Computed values

## atomic H on CO-precovered Rh(111) (5.7 CO/nm²), periodic surface cell of 1.57 square nanometres
RPBE//rev-vdW-DF2 results
remark: the same calculation in rev-vdW-DF2 missed its lab check on clean surfaces
energy of formation from H2(g): -0.44 eV

## MoO(C2H4)Cl3 adsorbed on the Mo(110) surface
rev-vdW-DF2 results
remark: this method missed its lab check; some starts fell apart, so it may be short-lived
reaction energy of formation from solid molybdenum and the gases CH4, HCl, H2O and H2: -4.37 eV

## SiBr2Cl on a ScSi(010) surface terminated by both Sc and Si atoms (indexed with c < a < b)
RPBE//rev-vdW-DF2 results
remark: the same calculation in rev-vdW-DF2 missed its lab check; the program warned about an electronic state; some starts fell apart, so it may be short-lived
formation energy referenced to gas-phase HCl, SiH4, HBr and H2: -3.73 eV

## one N atom replacing one O atom in amorphous Ga-Zn oxide (Ga:Zn atomic ratio 2:1), O site, pre-defect bonds 1.83/1.94 Å to Ga and 2.09 Å to Zn, EF = EC, vs. ½N2 and ½O2
DD-PBE0 results
remark: a learned potential made the glass; not checked against measurements, and a related check on crystals missed; one site in one model
E_form, charge state -1: 2.95 eV

## V_O near the Al2O3/4H-SiC(0001) interface, 5.3 Å into the amorphous Al2O3 from interface 2, the C face, (000-1), of 4H-SiC against Al2O3, at a site bonded to 3 Al, Fermi level at the VBM of 4H-SiC, against O2 molecules
HISS results
remark: one site in one model; not checked against measurements
E_form(q = +1): 4.87 eV

## CH2CHCHCH adsorbed on the Ru(10-15) surface
r2SCAN+rVV10//rev-vdW-DF2 results
remark: the same calculation in rev-vdW-DF2 missed its lab check
formation energy (reference species: CH4(g), H2(g)): 2.73 eV

## atomic P adsorbed on Ni/Si-terminated NiSi(010) (axes b < a < c)
RPBE//rev-vdW-DF2 results
remark: the same calculation in rev-vdW-DF2 missed its lab check
formation energy (reference species: PH3(g), H2(g)): -1.07 eV

## Si2 on Co/Si-terminated CoSi(100)
r2SCAN+rVV10//rev-vdW-DF2 results
remark: the same calculation in rev-vdW-DF2 missed its lab check; the slab's lower magnetic state isn't used
formation energy (reference species: SiH4(g), H2(g)): -0.85 eV

## N on O's site in amorphous InGaZnO4, at an O site originally bonded to Ga at 1.82 Å, In at 2.10 Å, In at 2.11 Å, Fermi level at the conduction band minimum, against ½N2 and ½O2
r2SCAN results
remark: a learned potential made the glass; not checked against measurements, and a related check on crystals missed; a single hole may be bound too weakly; one site in one model
E_form, charge state 0: 4.44 eV

## F on O's site in amorphous In-Ga oxide (In:Ga = 2:1), at an O site originally bonded to Ga at 1.90 Å, In at 2.03 Å, In at 2.18 Å, Fermi level at the conduction band minimum, against ½F2 and ½O2
HSE06 (relaxed in HSE06) results
remark: a learned potential made the glass; not checked against measurements; one site in one model
E_form, charge state +1: -1.36 eV

## interstitial H atom near the interface of Al0.25Ga0.75N strained in-plane to GaN(0001), 5.3 Å into the GaN from interface 1, the Ga face, (0001), of GaN against Al0.25Ga0.75N, bonded to 1 N at charge +1, bonded to 3 Ga at charge -1, Fermi level at the VBM of GaN, against H2 molecules
HSE06 results
remark: one site in one model; not checked against measurements
E_form(q = +1): -0.71 eV
E_form(q = 0): 3.02 eV
E_form(q = -1): 5.04 eV

## SiF2N(CH3)2 on MnP-type RhSi(011), Si-terminated, in the b < a < c axis setting
RPBE//rev-vdW-DF2 results
remark: the same calculation in rev-vdW-DF2 missed its lab check
E_f vs. CH4(g), NH3(g), SiH4(g), HF(g) and H2(g): -1.28 eV